RbAgI₂ in I4̄m2 by GGA-PBEsol → formation enthalpy -1.0 eV/atom
Zr6Mn7 in R-3m, (10-11) surface, 8.4 Å film by HISS (remark: doubtful: the cells may be in different spin or electronic states, so their differences needn't come from the stated change) → electronic DOS in a window of about ±0.2 eV centered on the Fermi energy 0.629 states/eV per atom
Hf₂ZrS₂Se₄ in C2/m, 2D sheet, thickness of 2 layers by r²SCAN+D3(BJ) → harmonic mean of the directional hole effective masses 0.216 m0
TiPd14Sn in P4/mmm, neutral Pd vacancy (site 5 of 5), 32-atom cell by optPBE-vdW → electronic DOS in a window of about ±0.4 eV centered on the Fermi energy 0.980 states/eV per atom
LaYOs₄ in F4̄3m, Sr substitutional on Y, 1 of 4 replaced by GGA-PBEsol → electronic DOS in a window of about ±0.4 eV centered on the Fermi energy 1.109 states/eV per atom
Mg4IrCu3 in P4/mmm, neutral Cu-on-Ir antisite, 32-atom cell, from the pure elements by r²SCAN-L (remark: doubtful: it includes the strain energy of another functional's geometry) → E_f 0.8 eV
Pb₃CdS₂Se₂ in R3̄m, (112̄0) face, 8.3 Å thick film by HISS+SOC → calculated smallest direct gap 2.034 eV
MgLa₂YO in P4/mmm, neutral vacant La site, 30-atom simulation cell by r²SCAN → electronic DOS in a window of about ±0.4 eV centered on the Fermi energy 0.845 states/eV per atom
Y3InN2 in P63/mmc, Hf substituting for Y (6-fold site), 1 in 18 by r²SCAN (remark: doubtful) → electronic DOS in a window of about ±0.4 eV centered on the Fermi energy 0.341 states/eV per atom
InNbO4 in P2/c, Zn substituting for Nb, 1 in 4 by HSE → calculated largest spacing between adjacent energy levels near the Fermi level 2.421 eV, calculated electronic gap between occupied and empty levels 0.621 eV, net spin magnetisation per cell 3 Bohr magnetons, maximum spin magnetic moment on a single atom 0.874 Bohr magnetons
YFe₃Ni₂ in P6/mmm, neutral antisite Y on the Fe sublattice, 36-atom simulation cell by GGA-PBEsol → electronic DOS in a window of about ±0.4 eV centered on the Fermi energy 1.113 states/eV per atom, spin polarisation near the Fermi level -32.40 %, net spin magnetisation per cell 37.88 Bohr magnetons, maximum spin magnetic moment on a single atom 2.253 Bohr magnetons
Sr₂Zn₅Sn₃ in Cmm2, Ba substitutional on Sr (next to 4 Sn and 12 Zn), 1 of 6 replaced by BEEF-vdW (remark: doubtful: it includes the strain energy of another functional's geometry) → substitution energy E_sub -0.2 eV
CuRhAl₃ in P3m1 by SOGGA11 → electronic DOS in a window of about ±0.4 eV centered on the Fermi energy 0.249 states/eV per atom, energy of mixing ΔE_mix (reference states: Cu₂Al₃ and Rh₂Al₃, both in space group P3̄m1) -119.8 meV atom⁻¹
ordered PbS₀.₇₅Se₀.₂₅ in Pmmm, As substitutional on Se, 1 of 4 replaced by MACE-MPA-0 (machine-learned potential) (remark: doubtful: it includes the strain energy of another functional's geometry) → substitution energy E_sub 1.4 eV
Ti2C in I41/amd by GGA-PBEsol → electronic DOS in a window of about ±0.4 eV centered on the Fermi energy 0.523 states/eV per atom
CsNaMgO₂ in C2/c, (110) face, 10.0 Å thick film by r²SCAN+rVV10 → ionization potential (IP) 2.4 eV